Compound	Space group	Case	Method	Remark	Result
tantalum monocarbide (TaC)	-	(001)-cut slab, about 11 Å thick, with Hf for the outermost Ta	DFT (r2SCAN)	-	mean density of states in a window of roughly ±0.2 eV centred on E_F 0.292 states/eV per atom
TiCo₂Be(110)	Fm3̄m, #225	3.9 Å film	DFT (PBE)	-	mean density of states in a window of roughly ±0.2 eV centred on E_F 0.809 states/eV per atom
face-centered cubic lanthanum metal(001)	-	10.3 Å film	DFT (LDA)	-	mean density of states in a window of roughly ±0.2 eV centred on E_F 1.882 states/eV per atom
Ti2GeSi3	C2	(100) surface, 6.3 Å film	vdW-DF-cx	-	mean density of states in a window of roughly ±0.2 eV centred on E_F 0.656 states/eV per atom
TiCo	Pm-3m	-	DFT (r2SCAN)	doubtful	mean density of states in a window of roughly ±0.2 eV centred on E_F 0.627 states/eV per atom; maximum spin magnetic moment on a single atom 1.275 Bohr magnetons
AlWRu(112̄0)	P3m1, #156	4.2 Å film	DFT (r2SCAN)	-	mean density of states in a window of roughly ±0.2 eV centred on E_F 0.886 states/eV per atom
FeCoO₂(110)	P4/mmm, #123	8.5 Å film	DFT (PBEsol)	not the ground state; doubtful	mean density of states in a window of roughly ±0.2 eV centred on E_F 0.662 states/eV per atom
δ′-dititanium nitride	I4₁/amd, #141	-	DFT (PBE)	-	mean density of states in a window of roughly ±0.2 eV centred on E_F 0.422 states/eV per atom
HfCoGa	P-62m	(10-10) surface, 17.9 Å film	DFT (LDA)	-	mean density of states in a window of roughly ±0.2 eV centred on E_F 0.744 states/eV per atom
TaNbB₂(010)	Amm2, #38	9.8 Å film	DFT (PBEsol)	-	mean density of states in a window of roughly ±0.2 eV centred on E_F 0.501 states/eV per atom
VPt3Se8	P-3m1	sheet, 2 layers	DFT (LDA)	-	mean density of states in a window of roughly ±0.2 eV centred on E_F 0.344 states/eV per atom; spin polarization P close to the Fermi level 71.25 %; maximum spin magnetic moment on a single atom 1.467 Bohr magnetons
tungsten digermanide (WGe₂)	I4/mmm, #139	(001) face, 12.3 Å film	PW91	-	mean density of states in a window of roughly ±0.2 eV centred on E_F 0.697 states/eV per atom
Ti₂SiGe(100)	Pmn2₁, #31	9.2 Å film	DFT (PBEsol)	-	mean density of states in a window of roughly ±0.2 eV centred on E_F 0.637 states/eV per atom
SrCu₂Sb₂(110)	P4/nmm, #129	4.5 Å film	DFT (PBEsol)	-	mean density of states in a window of roughly ±0.2 eV centred on E_F 0.400 states/eV per atom
rock-salt YSe	Fm-3m	-	DFT (r2SCAN)	-	mean density of states in a window of roughly ±0.2 eV centred on E_F 0.472 states/eV per atom; mean Fermi speed 8.912 10⁵ m/s
PdNi(001)	C2/m, #12	4.3 Å film	DFT (LDA)	-	mean density of states in a window of roughly ±0.2 eV centred on E_F 1.716 states/eV per atom; spin polarization P close to the Fermi level -70.40 %; maximum spin magnetic moment on a single atom 0.800 Bohr magnetons
HfZrCO(112̄0)	R3m, #160	4.9 Å film	DFT (r2SCAN)	-	mean density of states in a window of roughly ±0.2 eV centred on E_F 0.538 states/eV per atom
Mn2SiGe	P21	(100) surface, 13.8 Å film	DFT (LDA)	-	mean density of states in a window of roughly ±0.2 eV centred on E_F 0.747 states/eV per atom; spin polarization P close to the Fermi level -24.38 %; maximum spin magnetic moment on a single atom 2.679 Bohr magnetons
MgSi(010)	P1̄, #2	5.8 Å film	BLYP	-	mean density of states in a window of roughly ±0.2 eV centred on E_F 0.308 states/eV per atom
6R-CaSi2	R-3m	-	PW91	-	mean density of states in a window of roughly ±0.2 eV centred on E_F 0.170 states/eV per atom
WMoC	P3m1	(11-20) surface, 4.6 Å film	DFT (PBE)	-	mean density of states in a window of roughly ±0.2 eV centred on E_F 0.883 states/eV per atom
WRu3	P63/mmc	(0001) surface, 6.5 Å film	DFT (PBEsol)	-	mean density of states in a window of roughly ±0.2 eV centred on E_F 1.089 states/eV per atom
niobium(IV) carbide (NbC)	-	(0001)-cut slab, about 9 Å thick, with Ta for the outermost Nb	DFT (PBE)	-	mean density of states in a window of roughly ±0.2 eV centred on E_F 0.382 states/eV per atom
ZrPtS2Te2	Pm	-	DFT (r2SCAN)	-	mean density of states in a window of roughly ±0.2 eV centred on E_F 0.132 states/eV per atom
Cu₃Sn(0001)	P6₃/mmc, #194	6.4 Å film	DFT (PBEsol)	-	mean density of states in a window of roughly ±0.2 eV centred on E_F 0.393 states/eV per atom
NbRu3Al2	P-3m1	(10-10) surface, 3.8 Å film	DFT (PBE)	-	mean density of states in a window of roughly ±0.2 eV centred on E_F 1.181 states/eV per atom
V₂WC₃(101̄0)	P6̄2c, #190	4.3 Å film	DFT (PBE)	-	mean density of states in a window of roughly ±0.2 eV centred on E_F 0.996 states/eV per atom
rhombohedral elemental bismuth(0001)	R3̄m, #166	7.8 Å film	PBEsol+SOC	-	mean density of states in a window of roughly ±0.2 eV centred on E_F 0.188 states/eV per atom
face-centered cubic iridium(111)	-	6.7 Å film	DFT (PBE)	-	mean density of states in a window of roughly ±0.2 eV centred on E_F 1.349 states/eV per atom
VMnC(100)	I4̄m2, #119	3.9 Å film	DFT (PBEsol)	doubtful	mean density of states in a window of roughly ±0.2 eV centred on E_F 1.139 states/eV per atom
ZrSi2-type hafnium disilicide(001)	-	5.5 Å film	DFT (r2SCAN)	-	mean density of states in a window of roughly ±0.2 eV centred on E_F 0.406 states/eV per atom
CoGa₃(100)	P4₂/mnm, #136	9.4 Å film	DFT (PBE)	-	mean density of states in a window of roughly ±0.2 eV centred on E_F 0.553 states/eV per atom